- clean Co(0001), reaction Hf(NMe2)4 → C8H23HfN4* + H* (by C-H scission; Hf(NMe2)4 = tetrakis(dimethylamido)hafnium) at a full inhibitor layer of ethanol (bound by EtOH → C2H5O* + ½ H2; 5.4 per nm²), less one molecule per cell,, surface cell area 1.47 nm², p = 10 Pa: transition-state theory on optB88-vdW//r2SCAN+rVV10 (remark: not checked against measurements; the reference layer relaxed to a lower form; with estimated vibrations) Ea(from adsorbed state, 250 °C) in the Arrhenius rate law 1.33 eV, base-10 logarithm of the unimolecular rate constant from the adsorbed state in s⁻¹ at 250 °C -2.9, log10 kr (reverse reaction, kr in s⁻¹) at 250 °C 7.9, log10 γ (γ = reaction probability per collision) at 250 °C -15.1
- gas-phase dissociative ionization e⁻ + c-C4F8O → C4F7O (SMILES F[C]1OC(F)(F)C(F)(F)C1(F)F) + F⁺ + 2 e⁻, parent molecule: octafluorotetrahydrofuran: B2GP-PLYP-D3(BJ)//ωB97X-D3(BJ) (remark: this method's mean absolute error is over its lab check's limit) minimum energy thermochemically required for the reaction at 0 K 22.44 eV
- gaseous AlMe(NCO)⁺, singlet, cation of: (isocyanato)(methyl)aluminium: ωB97X-D3(BJ) centre-to-ligand Al–C distance 1.901 angstrom, R_Al–N 1.686 angstrom, ∠C–Al–N 180 deg
- clean Rh(111), O atom (bonded to 3 Rh of the surface) of adsorbed atomic O, surface concentration Γ = 1.01 nm⁻²: PBEsol ΔSCF on r2SCAN+rVV10 geometries (remark: not checked against measurements) ΔBE(O 1s) vs. O bonded to 2 H in gas-phase H2O, after adding the work function Φ of the adsorbate-free surface -4.42 eV
- amorphous In-Zn oxide (In:Zn = 1:3), O atom (bonded to 1 In and 3 Zn; 2.76 Å from the defect) at interstitial H (charge -1; as H on metal; nearest metals Zn at 1.6 Å, Zn at 1.8 Å, In at 2.2 Å, Zn at 2.6 Å and Zn at 3.4 Å): LAK on r2SCAN geometries (remark: such values missed their lab check; a learned potential made the glass; usually not the lowest form at this charge; includes a lasting rearrangement of the glass) electric quadrupole coupling constant C_Q of the O-17 nucleus 1.32 MHz
- CNC(CH2)NC(ads) → CH2CNC(ads) + CN(ads) on O-covered Ru(0001), initial O coverage 9.8 atoms nm⁻², slab area 1.02 × 10⁻¹⁴ cm² per cell: rev-vdW-DF2 (remark: not checked against measurements) reaction energy for separately adsorbed reactants and products 1.12 eV
- loss of neutral ZnCl on electron ionization of gaseous ZnCl(NSi2H6) to leave a rearranged NSi2H6⁺ cation and 2 free electrons: ωB97M-V//ωB97X-D3(BJ) (remark: not checked against measurements) minimum energy thermochemically required for the reaction at 0 K 9.59 eV
- Cd at the (11-21)[1-100] symmetric tilt grain boundary in hcp Ti, one solute atom per 0.74 nm²: r²SCAN (remark: this method missed its lab check) lowest segregation energy, referenced to a substitutional site in bulk Ti (negative values favour segregation) -0.04 eV
- the gas-phase reaction V(OMe)4 + NH3 → V(NH2)(OMe)3 + MeOH: PBE0-D3(BJ) (remark: not checked against measurements; the barrier from the reactants' complex may be much higher) one-step enthalpic barrier at 298 K, measured from the isolated reactants 48.5 kJ/mol, single-step activation entropy from isolated reactants at T = 298 K, p = 1 bar -162 J/(mol K)
- rutile TiO2 with 2 Al for Ti and 1 O vacancy in 16 formula units, lowest arrangement found, (101) film strained 50% of the way to the lattice of MoO2, space group P1, the ideal rutile cell's axes, single domain at 0 K and fixed strain: LDA (remark: the same calculation in r2SCAN+rVV10 missed its lab check; the rutile cell can't hold a distortion that may lower it; for one orientation of the dopants; the cell is polar, so this may be a frozen ferroelectric's response; undoped rutile TiO2 comes out much too soft) static relative permittivity εr (lowest principal value) 74.0, intermediate principal value of the static permittivity tensor 114, maximum static dielectric eigenvalue ε_max 221
- Co(CO)3 adsorbed on Si-terminated CoSi2(111) precovered with 2.7 Co per nm², slab area 1.12 × 10⁻¹⁴ cm² per cell: RPBE//rev-vdW-DF2 (remark: the same calculation in rev-vdW-DF2 missed its lab check on clean surfaces) formation energy w.r.t. Co(s) + CH4(g) + H2O(g) + H2(g) 4.20 eV
- the hcp Ru(0001) / 11 atomic planes of Ta-terminated WC-type TaN(0001) / hcp Ru(0001) junction, listed from the bottom up, matched at 16:13:16 surface cells, strained by up to 1.4%, each crystal's close-packed rows turned from the last one's by 14° then 14°: r²SCAN (remark: an idealized interface) d between underlying ruthenium and TaN 2.30 angstrom, nearest-neighbor Ru-N distance (shortest) across the lower TaN/Ru interface 3.76 angstrom, nearest-neighbor Ru-Ta distance (shortest) across the lower TaN/Ru interface 2.50 angstrom
- monoclinic HfO2 (space group #14), Va_Hf center, spin-polarized, total moment 1 μB at charge state +1 and 0 μB at charge state 0: HISS (remark: the same atoms are lower as another defect; such values missed their lab check) 0 K emission peak width (FWHM) for capture of a CBM electron by the +1 charge state 0.60 eV
- hydrogen-terminated silicon (111) with one Si-H bond per top-layer atom, etch step (*Si)GeF3 + HCl(g) → *SiH + GeClF3(g) (HCl breaking the last Ge-Si back bond), simulation box with 1.15 nm² in-plane area: RPBE//r2SCAN+rVV10 (remark: not checked against measurements) adsorption energy E_ads before reaction (negative = exothermic) -0.01 eV, reaction energy ΔEr (free reactants → free products) 0.00 eV, reaction energy from separated reactants to adsorbed products 0.11 eV, desorption energy E_des of the volatile product -0.11 eV
- Si4O5N2/Si(001), Si atom (bonded to 3 O at 1.61 to 1.64 Å and 1 N at 1.78 Å; 0.6 Å into the amorphous Si4O5N2 from the interface) in a stack: r2SCAN ΔSCF on HSE06 geometries (remark: atoms' shifts narrowly missed their lab check; one small model of the interface; the frozen core made Si's shifts 12% too large in test molecules; includes this model's interface dipole) silicon 2p binding energy minus its average over the interior of the Si layer 3.47 eV
- amorphous 1:1:4 indium-gallium-zinc oxide, H atom (of a hydroxyl; nearest O at 0.984 and 1.85 Å; its O has Zn at 2.02 Å (which has 4 O), Zn at 2.14 Å (3 O), In at 2.16 Å (5 O)) at interstitial H (charge -1; as a hydroxyl; nearest metals Ga at 2.5 Å, Zn at 2.6 Å, Zn at 2.6 Å, In at 2.6 Å and Zn at 2.7 Å): LAK on r2SCAN geometries (remark: such values missed their lab check, which had only other elements; a learned potential made the glass; it may ionize in a larger cell; metals trap two of the electrons, and in HSE06 such forms are almost never as stable as charge +1) ²H quadrupolar coupling constant (C_Q) 0.233 MHz, ηQ 0.03